Within DFT-r2SCAN, Cu1 O1 Se1 Y1 (P4/nmm) (at 10 GPa) is found to have a mean atomic volume of 14.9 Å^3/atom.

Within DFT-r2SCAN, Nowotny–Juza LiZnAs is found to have a mean atomic volume of 17.2 Å^3/atom.